{"formula": "CoNiZr2", "sg": "P-1", "xc": "r²SCAN", "C44 [GPa]": 29.6, "C55 [GPa]": 33.5, "C66 [GPa]": 38.7, "C14 [GPa]": -1.6, "C15 [GPa]": 2.0, "C16 [GPa]": 1.4}
{"formula": "Ca2IrZn2", "sg": "C2/m", "xc": "r²SCAN", "C11 [GPa]": 72.5, "C12 [GPa]": 35.5, "C13 [GPa]": 26.5, "C22 [GPa]": 76.7, "C23 [GPa]": 47.7, "C33 [GPa]": 87.6}